{"compound": "amorphous oxide of Ga and Zn in the atomic ratio 1:2", "system": "O atom (bonded to 1 Ga and 2 Zn; 3.94 Å from the defect) at interstitial H (charge -1; as a hydroxyl; nearest metals Ga at 2.3 Å, Ga at 2.5 Å, Ga at 2.5 Å, Zn at 3.0 Å and Zn at 3.5 Å)", "method": "r²SCAN", "remark": "such values missed their lab check; a learned potential made the glass; metals trap two of the electrons, and in HSE06 such forms are almost never as stable as charge +1", "quadrupole coupling C_Q of ¹⁷O [MHz]": 5.12, "field-gradient asymmetry η": 0.66}
{"compound": "amorphous In-Ga-Zn oxide (In:Ga:Zn = 3:1:1)", "system": "O atom (neighbours Ga at 1.85 Å (which has 4 O), Ga at 1.87 Å (4 O), In at 2.12 Å (5 O); 2.42 Å from the defect) at an O vacancy (charge +2; the missing O was bonded to 2 In and 1 Ga; nearest metals Ga at 2.1 Å, In at 2.2 Å, In at 2.3 Å, In at 3.2 Å and Zn at 3.3 Å)", "method": "HSE06 on r2SCAN geometries", "remark": "such values missed their lab check; a learned potential made the glass; includes a lasting rearrangement of the glass", "quadrupole coupling C_Q of ¹⁷O [MHz]": 5.26, "field-gradient asymmetry η": 0.07}
{"compound": "amorphous InGaZnO_x (In/Ga/Zn molar ratio 3/2/1)", "system": "O atom (bonded to 3 In and 1 Ga at 1.92 to 2.37 Å), non-defective cell, melt-quench realization 3", "method": "HSE06 on r2SCAN geometries", "remark": "such values missed their lab check; a learned potential made the glass; the sign means little, as η is near 1", "quadrupole coupling C_Q of ¹⁷O [MHz]": -2.03}
{"compound": "amorphous InGaZnO_x (In/Ga/Zn molar ratio 4/2/3)", "system": "O atom (bonded to 4 In; 3.73 Å from the defect) at an O vacancy holding one H (charge -1; as H on metal; the missing O was bonded to 1 In, 1 Ga and 2 Zn; nearest metals Zn at 1.6 Å, Ga at 1.7 Å, Zn at 2.0 Å, In at 2.6 Å and Zn at 3.2 Å)", "method": "r²SCAN", "remark": "such values missed their lab check; a learned potential made the glass; it may ionize in a larger cell; metals trap two of the electrons, and in HSE06 such forms are almost never as stable as charge +1", "quadrupole coupling C_Q of ¹⁷O [MHz]": 2.29, "field-gradient asymmetry η": 0.57}
{"compound": "amorphous oxide of In and Ga in the atomic ratio 2:1", "system": "O atom (bonded to 3 In; 3.12 Å from the defect) at an O vacancy (charge +2; the missing O was bonded to 2 In and 1 Ga; nearest metals Ga at 2.6 Å, In at 2.6 Å, In at 2.8 Å, In at 3.2 Å and In at 3.4 Å)", "method": "LAK on r2SCAN geometries", "remark": "such values missed their lab check; a learned potential made the glass; includes a lasting rearrangement of the glass", "quadrupole coupling C_Q of ¹⁷O [MHz]": 5.49}
{"compound": "amorphous InGaZnO_x (In/Ga/Zn molar ratio 1/1/4)", "system": "O atom (bonded to 1 Ga and 2 Zn; 3.68 Å from the defect) at an O vacancy with one H 2.9 Å away (charge -1; as H on metal; the missing O was bonded to 4 Zn; the metals nearest to the vacant site are Zn at 1.1 Å, Zn at 1.6 Å, Zn at 2.2 Å, Zn at 3.2 Å and Zn at 3.3 Å)", "method": "r²SCAN", "remark": "such values missed their lab check; a learned potential made the glass; metals trap two of the electrons, and in HSE06 such forms are almost never as stable as charge +1; includes a lasting rearrangement of the glass", "quadrupole coupling C_Q of ¹⁷O [MHz]": 5.13, "field-gradient asymmetry η": 0.44}
{"compound": "amorphous InGaZnO_x (In/Ga/Zn molar ratio 10/1/1)", "system": "O atom (bonded to 2 In and 1 Zn; 2.65 Å from the defect) at interstitial H (charge -1; as H on metal; nearest metals In at 1.9 Å, In at 2.0 Å, Zn at 2.5 Å, In at 3.0 Å and In at 3.6 Å)", "method": "HSE06 on r2SCAN geometries", "remark": "such values missed their lab check; a learned potential made the glass; usually not the lowest form at this charge", "quadrupole coupling C_Q of ¹⁷O [MHz]": -5.49}
{"compound": "am-InGaZnO₄", "system": "O atom (neighbours Zn at 2.03 Å (which has 4 O), Zn at 2.14 Å (4 O), In at 2.16 Å (5 O), In at 2.18 Å (6 O); 2.6 Å from the defect) at an O vacancy holding one H (charge -1; as H on metal; the missing O was bonded to 3 In and 1 Zn; nearest metals In at 2.1 Å, In at 2.1 Å, In at 2.4 Å, Zn at 2.4 Å and Zn at 3.0 Å)", "method": "r²SCAN", "remark": "such values missed their lab check; a learned potential made the glass; it may ionize in a larger cell; metals trap two of the electrons, and in HSE06 such forms are almost never as stable as charge +1", "quadrupole coupling C_Q of ¹⁷O [MHz]": -3.37, "field-gradient asymmetry η": 0.71}
{"compound": "amorphous In-Ga oxide (In:Ga = 1:2)", "system": "O atom (bonded to 1 In and 2 Ga at 1.91 to 2.10 Å), defect-free, quenched sample 7", "method": "r²SCAN", "remark": "such values missed their lab check; a learned potential made the glass", "quadrupole coupling C_Q of ¹⁷O [MHz]": 5.51, "field-gradient asymmetry η": 0.68}
{"compound": "amorphous In-Ga oxide (In:Ga = 3:1)", "system": "O atom (bonded to 4 In; 3.26 Å from the defect) at an O vacancy holding two H (charge +2; as one H on metal and a hydroxyl; the missing O was bonded to 4 In; nearest metals In at 2.2 Å, In at 2.2 Å, In at 2.2 Å, In at 2.7 Å and In at 3.8 Å)", "method": "LAK on r2SCAN geometries", "remark": "such values missed their lab check; a learned potential made the glass; the sign means little, as η is near 1", "quadrupole coupling C_Q of ¹⁷O [MHz]": 2.98}
{"compound": "amorphous oxide of In and Zn in the atomic ratio 5:1", "system": "O atom (bonded to 3 In; 3.08 Å from the defect) at an O vacancy with one H 2.1 Å away (charge -1; as H on metal; the missing O was bonded to 3 In; the metals nearest to the vacant site are In at 1.7 Å, In at 1.8 Å, In at 2.2 Å, In at 3.6 Å and In at 3.9 Å)", "method": "HSE06 on r2SCAN geometries", "remark": "such values missed their lab check; a learned potential made the glass; the structure isn't a minimum in HSE06; metals trap two of the electrons, and in HSE06 such forms are almost never as stable as charge +1", "quadrupole coupling C_Q of ¹⁷O [MHz]": 6.32}
{"compound": "amorphous InGaZnO_x (In/Ga/Zn molar ratio 2/1/3)", "system": "O atom (bonded to 1 In and 3 Zn at 1.97 to 2.28 Å), non-defective cell, melt-quench realization 5", "method": "HSE06 on r2SCAN geometries", "remark": "such values missed their lab check; a learned potential made the glass", "quadrupole coupling C_Q of ¹⁷O [MHz]": -1.25}
{"compound": "amorphous Ga2O3", "system": "O atom (bonded to 3 Ga; 3.96 Å from the defect) at interstitial H (charge +1; as a hydroxyl; nearest metals Ga at 2.4 Å, Ga at 2.4 Å, Ga at 2.5 Å, Ga at 2.5 Å and Ga at 2.6 Å)", "method": "LAK on r2SCAN geometries", "remark": "such values missed their lab check; a learned potential made the glass", "quadrupole coupling C_Q of ¹⁷O [MHz]": 6.11}
{"compound": "amorphous Ga-Zn oxide (Ga:Zn = 1:1)", "system": "O atom (bonded to 1 Ga and 2 Zn; 1.76 Å from the defect) at an O vacancy (charge +2; the missing O was bonded to 2 Ga and 1 Zn; nearest metals Zn at 2.0 Å, Ga at 2.2 Å, Ga at 2.9 Å, Zn at 3.3 Å and Ga at 3.5 Å)", "method": "r²SCAN", "remark": "such values missed their lab check; a learned potential made the glass", "quadrupole coupling C_Q of ¹⁷O [MHz]": 6.02, "field-gradient asymmetry η": 0.58}
{"compound": "amorphous In-Ga-Zn oxide (In:Ga:Zn = 2:3:1)", "system": "O atom (bonded to 2 In and 1 Ga at 1.79 to 2.19 Å), defect-free, quenched sample 7", "method": "r²SCAN", "remark": "such values missed their lab check; a learned potential made the glass", "quadrupole coupling C_Q of ¹⁷O [MHz]": 6.21, "field-gradient asymmetry η": 0.06}
{"compound": "amorphous In-Ga-Zn oxide (In:Ga:Zn = 5:1:3)", "system": "O atom (bonded to 1 Ga and 2 Zn; to 1 In, 1 Ga and 1 Zn without the defect; 2.76 Å from the defect) at interstitial H (charge -1; as H on metal; nearest metals Zn at 1.7 Å, In at 1.9 Å, Zn at 2.6 Å, In at 3.2 Å and In at 3.3 Å)", "method": "HSE06 on r2SCAN geometries", "remark": "such values missed their lab check; a learned potential made the glass; usually not the lowest form at this charge; includes a lasting rearrangement of the glass", "quadrupole coupling C_Q of ¹⁷O [MHz]": 4.59}
{"compound": "amorphous InGaZnO_x (In/Ga/Zn molar ratio 2/1/2)", "system": "O atom (bonded to 2 In, 1 Ga and 1 Zn; to 2 In and 1 Ga without the defect; 2.00 Å from the defect) at an O vacancy (charge +2; the missing O was bonded to 2 In, 1 Ga and 1 Zn; nearest metals Ga at 1.6 Å, Zn at 2.1 Å, In at 2.6 Å, In at 2.8 Å and Zn at 3.4 Å)", "method": "HSE06 on r2SCAN geometries", "remark": "such values missed their lab check; a learned potential made the glass", "quadrupole coupling C_Q of ¹⁷O [MHz]": 4.31}
{"compound": "amorphous Ga-Zn oxide (Ga:Zn = 1:5)", "system": "O atom (bonded to 1 Ga and 3 Zn; to 1 Ga and 2 Zn without the defect; 3.11 Å from the defect) at interstitial H (charge -1; as a hydroxyl; nearest metals Zn at 2.3 Å, Zn at 2.4 Å, Zn at 2.6 Å, Ga at 2.6 Å and Zn at 2.6 Å)", "method": "HSE06 on r2SCAN geometries", "remark": "such values missed their lab check; a learned potential made the glass; metals trap two of the electrons, and in HSE06 such forms are almost never as stable as charge +1; includes a lasting rearrangement of the glass", "quadrupole coupling C_Q of ¹⁷O [MHz]": -2.20}
{"compound": "amorphous In-Zn oxide (In:Zn = 1:2)", "system": "O atom (bonded to 4 Zn at 1.94 to 2.07 Å), defect-free, quenched sample 5", "method": "HSE06 on r2SCAN geometries", "remark": "such values missed their lab check; a learned potential made the glass", "quadrupole coupling C_Q of ¹⁷O [MHz]": -3.29}
{"compound": "amorphous InGaZnO_x (In/Ga/Zn molar ratio 1/4/1)", "system": "O atom (bonded to 4 Ga at 1.89 to 2.12 Å), non-defective cell, melt-quench realization 8", "method": "r²SCAN", "remark": "such values missed their lab check; a learned potential made the glass", "quadrupole coupling C_Q of ¹⁷O [MHz]": 1.87, "field-gradient asymmetry η": 0.83}
{"compound": "amorphous In-Ga-Zn oxide (In:Ga:Zn = 5:1:6)", "system": "O atom (bonded to 1 In and 3 Zn at 1.96 to 2.15 Å), defect-free, quenched sample 6", "method": "HSE06 on r2SCAN geometries", "remark": "such values missed their lab check; a learned potential made the glass", "quadrupole coupling C_Q of ¹⁷O [MHz]": -2.34}
{"compound": "amorphous oxide of Ga and Zn in the atomic ratio 5:1", "system": "O atom (bonded to 2 Ga and 1 Zn; 2.49 Å from the defect) at an O vacancy holding one H (charge -1; as H on metal; the missing O was bonded to 3 Ga; nearest metals Ga at 1.5 Å, Ga at 1.5 Å, Ga at 1.8 Å, Ga at 3.3 Å and Ga at 3.5 Å)", "method": "HSE06 on r2SCAN geometries", "remark": "such values missed their lab check; a learned potential made the glass; metals trap two of the electrons", "quadrupole coupling C_Q of ¹⁷O [MHz]": 6.27}
{"compound": "amorphous InGaZnO_x (In/Ga/Zn molar ratio 1/3/6)", "system": "O atom (bonded to 1 Ga and 2 Zn at 1.81 to 1.97 Å) (the higher in coupling of 2 such), non-defective cell, melt-quench realization 8", "method": "HSE06 on r2SCAN geometries", "remark": "such values missed their lab check; a learned potential made the glass", "quadrupole coupling C_Q of ¹⁷O [MHz]": 4.77}
{"compound": "amorphous In-Ga oxide (In:Ga = 1:1)", "system": "O atom (bonded to 2 In and 1 Ga at 1.79 to 2.14 Å), defect-free, quenched sample 5", "method": "r²SCAN", "remark": "such values missed their lab check; a learned potential made the glass", "quadrupole coupling C_Q of ¹⁷O [MHz]": 5.13, "field-gradient asymmetry η": 0.43}